Simulation summary

LaPb (I41/amd), (001) surface, 5.5 Å film
functional: r2SCAN meta-GGA
surface energy σ: 0.52 J m-2